An ordered monolayer of the carboxylic acid C7HF5O2 (R-COOH → RCOO* + ½ H2, R = pentafluorophenyl) on adsorbate-free Cu(111) surface (molecular coverage 3.04 nm⁻², 1 per periodic cell) was studied in optB88-vdW on rev-vdW-DF2 geometries (remark: this kind of calculation missed its lab check; such changes were mostly too negative; noisy by about 0.05 eV), where its ΔWF upon coating equals 0.10 eV.
Within PBEsol on rescaled r2SCAN geometries (VASP), Bi_Si at the ISF on the (111) plane in cubic elemental silicon (Si) [Fd-3m] (0 charge state, its own carrier present, heavy-doping regime) (remark: not checked against measurements) is found to have a ΔE_seg (site adjacent to the fault plane, nearest position, negative = segregation favored) of -0.097 eV.
CH2N_ads → HCN_ads + H_ads on aluminum-terminated theta-phase CuAl2(001) was studied in rev-vdW-DF2 (remark: not checked against measurements; the surface itself rearranges), where its ΔrE for separately adsorbed species equals 0.90 eV.
Within ωB97X-D3(BJ), the TS of the protolysis SiH2Cl2(g) + CH3OH(g) → SiHCl2OCH3(g) + H2(g) (singlet pathway) is found to have a H–H distance of the bond being formed of 1.14 Å and a Mayer bond order for the newly forming hydrogen–hydrogen bond of 0.35.
Within r2SCAN meta-GGA, interstitial fluorine complexed with magnesium on the zinc site (F_{i}–Mg_{Zn}) in monoclinic indium gallium zinc oxide (InGaZnO4) [P2/m] (Ga and Zn ordered in rows, charge -1, atom: O with 2 Ga at 1.81 to 2.02 Å, 1 Mg at 2.06 Å, 1 Zn at 2.09 Å and 1 F at 2.37 Å, 2.1 Å from the defect) is found to have a QTAIM atomic charge of O in the ground state of -1.36 e and a shift in the QTAIM atomic charge of O from its value in the defect-free crystal of -0.06 e.
a single Mo adatom on bare GaAs(110) was studied in HSE06//r2SCAN+rVV10 (remark: the same calculation in r2SCAN+rVV10 missed its lab check on barriers; it may sink or react before it hops; it lies within the top layers, so is no ordinary adatom; functionals disagree on its spin), where its surface migration energy by the hopping mechanism, easiest direction equals 0.759 eV and its adatom migration barrier for hopping in the second most favourable direction equals 1.469 eV.
Within r2SCAN on HSE06 geometries, interstitial molybdenum (Mo_{i}) in m-hafnium(IV) oxide (charge +3, spin 1/2, about C1 symmetry, nucleus: Hf with 7 O at 2.04 to 2.25 Å, 3.87 Å from the atom with the most spin) is found to have an integrated spin magnetization in the atom's Voronoi volume of 0.003 electrons.
Within RPA+rSE@PBEsol//r2SCAN+rVV10, AlMe3 adsorbed on fluorinated wurtzite ZnO(10-10), with 11.9 F per nm² (coverage 0.75 per nm², intact) (remark: not checked against measurements; counts from the monomer, though the vapour can be largely dimers; the surface is metastable, as it has a lower form; a bond of the surface opens) is found to have an energy of adsorption, negative when adsorption is favorable of -1.33 eV.
the gas-phase ligand exchange Ti(CH3)2Cp2 + AlH3 → TiH(CH3)Cp2 + AlH2(CH3) was studied in ωB97X-D3(BJ), where its ΔS of reaction at 1 bar and 298 K equals 44.5 J/(mol K) and its zero-point energy difference (products minus reactants) equals -0.8 kJ/mol.
Within ωB97M-V//ωB97X-D3(BJ), the gas-phase dissociation CuF(dmap)⁻ → Cu(dmap) + F⁻ (dmap: 1-dimethylamino-2-propoxo) (remark: not checked against measurements) is found to have a ΔE of dissociation at 0 K of 2.97 eV.
Within HSE06-D3(BJ)//r2SCAN+rVV10, the reaction Sc* + F* + Hacac(g) → Sc(acac)* + HF(g) at a top Sc atom (originally bonded to 5 F) on 5-coordinated surface site of ScF3 (100) (lateral cell area of 1.62 nm²) (remark: not checked against measurements) is found to have a ΔE_uptake of the ligand of -0.93 eV.
gaseous IrH(CH3)Cp(CO) was studied in ωB97X-D3(BJ), where its magnitude of the dipole moment equals 3.06 D.
Within DFT (PBEsol), Si solute at the CSL-matched Cu(111)‖Ru(0001) interface (A = 0.72 nm² per solute, coincidence lattice of 13:12 surface meshes, azimuthal rotation 16.1°, Ru strained by -2.7% and -2.7%) (remark: the same calculation in r2SCAN missed its lab check; an idealized interface, with no sites tried inside the Ru; the conductor would break within itself first) is found to have a ΔW_sep per solute atom (Rice-Wang), solute on the Cu fracture surface, negative for embrittlement of 0.12 eV.
Within harmonic transition-state theory on r2SCAN+rVV10//rev-vdW-DF2, the reaction Ti(C2H4)CpCl2* → TiCpCl2* + C2H4* on Al-terminated Al3Ti(110) (remark: the same calculation in rev-vdW-DF2 missed its lab check on barriers; may include the slab's own magnetism) is found to have a common logarithm of the rate constant of the back reaction in s⁻¹ per site, at 300 °C and unit coverages of 3.6.
C on Al's site next to N on O's site in α-Al2O3 [R-3c] (charge 0, C1 symmetry, local vibrational mode: the 3rd highest of 3) was studied in r2SCAN meta-GGA (remark: its lab check passed, but had no case like this), where its ω_harm equals 988 1/cm, its harmonic LVM frequency (defect nitrogen as ¹⁵N instead of ¹⁴N) equals 977 1/cm and its harmonic vibrational wavenumber after ¹²C → ¹³C isotopic substitution of the defect's C equals 983 1/cm.
SiI2* dissociation into SiI* and I* on Si-terminated C54 TiSi2(111) with 17.6 Si adatoms per nm² (simulation cell of 1.36 nm² in the surface plane) was studied in harmonic transition-state theory on rev-vdW-DF2 (remark: this method missed its lab check on clean surfaces' barriers; the surface itself rearranges; the layer rearranges into a lower form than its reference; the layer has a lower arrangement that the search missed; the search may have missed a lower arrangement of the layer), where its log10 of the rate constant of the forward reaction in s⁻¹ at 200 °C equals 7.6, its log10 of the rate constant of the forward reaction in s⁻¹ at 300 °C equals 8.5, its log10 of the rate constant of the forward reaction in s⁻¹ at 400 °C equals 9.2 and its common logarithm of the rate constant of the back reaction in s⁻¹ per site, at 300 °C and unit coverages equals 4.3.
Within r2SCAN+rVV10//rev-vdW-DF2, the reaction RuO(Me-amd)* → RuO* + Me-amd* on Ru(10-11) (Me-amd: N,N'-dimethylacetamidinate) (remark: the same calculation in rev-vdW-DF2 missed its lab check) is found to have a forward barrier Ea,fwd, referenced to the adsorbed reactant of 0.65 eV.
the aqueous cleavage of the Si-O bond of Si(OSiH3)2F-OSiH3 (a cluster model of SiO2) by H2F3⁻ (3 further explicit waters, etchant at 1 mol/L, associative path) was studied in r2SCAN-D4/SMD//B3LYP-D4 (remark: this method missed its lab check; the change with temperature is unreliable), where its lg(k/s⁻¹) per bond from Eyring theory at 80 °C and c(etchant) = 1 mol/L equals 4.6.
Within B2GP-PLYP-D3(BJ)//ωB97X-D3(BJ), the gas-phase dissociative electron attachment e⁻ + SnEt2Cl → SnEtCl⁻ + C2H5 (remark: not checked against measurements) is found to have a thermodynamic energy threshold E_thr at 0 K of -0.02 eV.
The reaction Si-O + HF → Si-F + H-O of one molecule with one Si-O bond in SiO2 in the amorphous state (for one representative 1.63 Å Si–O bond, attacked Si coordinated by 4 O, leaving O by 2 Si, Si–O–Si angle 126°) was studied in r2SCAN+rVV10 (remark: a learned potential made the glass), where its zero-point energy correction to the pre-reaction complex energy (relative to the free gas and the empty glass) equals 0.07 eV and its ZPVE contribution to the reaction energy ΔEr (w.r.t. the gas-phase reactant and guest-free glass) equals 0.11 eV.
The O atom (of those within 4 Å) whose 1s level changes most at an O vacancy (charge +2) in amorphous indium gallium zinc oxide with an atomic ratio of In:Ga:Zn = 1:3:2 was studied in r2SCAN with half a core hole (remark: such values missed their lab check; a learned potential made the glass; some sites include a lasting rearrangement of the glass), where its centre of gravity of the oxygen K-edge absorption spectrum over 528–548 eV, with 1 eV broadening and calibration to the measured peak of ZnO, averaged across the 3 sites with 3 Ga as bonded neighbours equals 539.01 eV, its site-averaged O K-edge XANES centroid for O coordinated by 1 In + 2 Ga + 1 Zn (3 sites, range 528–548 eV, broadening 1 eV, aligned to the experimental ZnO peak) equals 538.94 eV, its O K-edge XAS onset shift vs. the same atom without the defect (mean of 16 sites) equals -0.13 eV, its chemical shift of the O K absorption edge onset relative to the same atom with no defect (bottom of the range over 16 sites) equals -1.20 eV, its chemical shift of the O K absorption edge onset relative to the same atom with no defect (top of the range over 16 sites) equals 0.75 eV and its 1σ scatter of the energy shift of the O K-edge XAS onset over 16 sites equals 0.60 eV.
The removal of one surface atom as AlF(g) on Al(111) slab, initially bare, with F surface coverage of 14.5 atoms per square nanometre (lateral cell area of 0.83 nm²) was studied in r2SCAN+rVV10 (remark: not checked against measurements; a rebuilt layer, which a real surface needn't reach; an upper bound), where its energy of removal at the most favourable site found, using surface ligands where any are needed equals 3.06 eV.
Within ωB97M-V//ωB97X-D3(BJ), gaseous IrOCl3 (name: trichlorooxoiridium) is found to have a change in cation energy upon geometry optimization from the neutral structure of -0.25 eV.
Within HSE06 hybrid DFT, an H2O impurity (one molecule, intact or as two OH) in amorphous 3:2:1 In-Ga-Zn oxide (at a site beside a void where it rests at charge 0 as two hydroxyls, with O bonded to Zn at 2.08 Å, In at 2.13 Å, In at 2.25 Å, and O bonded to In at 2.13 Å, In at 2.46 Å, Fermi level at the conduction band minimum, against water vapour) (remark: a learned potential made the glass; not checked against measurements, and a related check on crystals missed; without dispersion; one site in one model) is found to have a formation energy in charge state 0 of -0.26 eV.